Computed values

We ran r2SCAN+rVV10 on KEu2Cl6 in P-31m, #162 and found that its degree of spin polarization of the current is 100 %.